Computed values

Task: estimate the r2SCAN meta-GGA result for a germanium atom occupying a gallium lattice site in Mg2PtGaO6 (R3) (1 of 4 replaced).
Answer: density of states within about 0.4 eV of the Fermi level 0.391 states/eV per atom

Task: estimate the SCAN+rVV10 result for a neutral manganese vacancy defect in YMn2Al2C (P4/mmm) (relative to the pure elements, supercell of 24 atoms) (remark: doubtful: it includes the strain energy of another functional's geometry).
Answer: formation energy 1.85 eV

Q: What does DFT (PBEsol) give for the (100) facet of In2GaAs3 (Cmc21) (8.2 Å thick layer)?
A: The ionization energy is 5.07 eV.

Task: estimate the B3LYP result for Ba2Sc2O5 (Ima2).
Answer: calculated widest gap near the Fermi level 4.583 eV and calculated gap between filled and empty levels 4.583 eV

Task: estimate the r2SCAN meta-GGA result for Nb2GaC MAX phase (P63/mmc).
Answer: density of states within about 0.4 eV of the Fermi level 0.397 states/eV per atom

Q: What does mBEEF give for Mo substituting for Sc in ScZrS (P4/nmm) (1 in 8) (remark: doubtful: it includes the strain energy of another functional's geometry)?
A: The substitution energy is 3.14 eV.

Q: What does DFT (PBEsol) give for the (10-10) facet of Mn5Ir (P-62m) (3.8 Å thick layer) (remark: doubtful)?
A: The density of states within about 0.2 eV of the Fermi level is 1.410 states/eV per atom, the spin polarisation near the Fermi level is 23.02 % and the largest spin moment on one atom is 2.025 μB.

Task: estimate the PET-OMAD-S (machine-learned potential) result for a neutral Sc vacancy (11-fold site) in Sc4RuRh2Sn (R-3m) (32-atom cell, from the pure elements).
Answer: formation energy 2.02 eV

Q: What does DFT-LDA give for a (110) slab of Y3ScIn4 (approximately 10 Å thick, with Al on the outermost In sites)?
A: The work function is 3.18 eV.

Q: What does PET-OMat-S+D3(BJ) (machine-learned potential) give for a neutral H interstitial in K3NaS2O8 (P-3m1) (28-atom cell, from the pure elements)?
A: The formation energy is 2.24 eV.

Q: What does DFT (PBEsol) give for a neutral Cs vacancy in CsKO2 (C2/c) (32-atom cell, from the pure elements) (remark: doubtful: the cell's symmetry or starting geometry may have kept it from a lower structure)?
A: The formation energy is 2.07 eV.

Task: estimate the HSE06 hybrid DFT result for the (110) facet of Au5Zn4Al (P4/mmm) (4.5 Å thick layer).
Answer: density of states within about 0.2 eV of the Fermi level 0.273 states/eV per atom

Task: estimate the HSEsol result for a 2D sheet of HfZr2S3Se3 (remark: doubtful).
Answer: electron affinity 4.91 eV

Task: estimate the DFT (PBEsol) result for AgAlTe2 (Pmn21) (remark: without LO-TO splitting).
Answer: highest zone-center phonon 349 cm⁻¹

Task: estimate the vdW-DF2 result for a (11-20) slab of TiZnGa (approximately 8 Å thick, with Al on the outermost Ga sites).
Answer: density of states within about 0.2 eV of the Fermi level 0.754 states/eV per atom

Task: estimate the DFT (PBEsol) result for CaPd2Sn (Pna21).
Answer: volume 20.6 Å³ per atom

Q: What does MACE-MPA-0 (machine-learned potential) give for Ni2PTe2 (P63/mmc) (remark: doubtful: it includes the strain energy of another functional's geometry)?
A: The formation energy is -0.27 eV per atom.

Q: What does HISS give for the (100) facet of Ti7Rh (Immm) (4.6 Å thick layer)?
A: The density of states within about 0.2 eV of the Fermi level is 0.672 states/eV per atom.

Task: estimate the vdW-DF3-opt2 result for a bismuth atom occupying a magnesium lattice site in Mg2InSbN4 (Pmn21) (1 of 8 replaced).
Answer: calculated widest gap near the Fermi level 0.584 eV and calculated gap between filled and empty levels 0.000 eV

Q: What does r2SCAN meta-GGA give for the (100) facet of BaCuSn3 (I4mm) (7.3 Å thick layer)?
A: The work function is 3.74 eV.

Task: estimate the DFT (PBEsol) result for an antimony atom occupying a ruthenium lattice site in C54 RuAl2 (1 of 8 replaced).
Answer: substitution energy 5.49 eV

Q: What does HSE06 hybrid DFT give for Cs2KRbMg2Cd2Sb4 (Fmm2)?
A: The volume is 35.6 Å³ per atom.

Q: What does WC give for the (110) facet of tetrataenite (FeNi) (3.5 Å thick layer)?
A: The density of states within about 0.2 eV of the Fermi level is 0.980 states/eV per atom, the spin polarisation near the Fermi level is -68.74 % and the largest spin moment on one atom is 2.945 μB.

Task: estimate the PET-MAD-S 1.6 (machine-learned potential) result for SrPdTe (P-6m2).
Answer: elastic constant C44 25.03 GPa, Poisson's ratio (Hill average) 0.290, longitudinal speed of sound in a polycrystal 3.835 km/s, transverse speed of sound in a polycrystal 2.085 km/s and elastic Debye temperature 231.8 K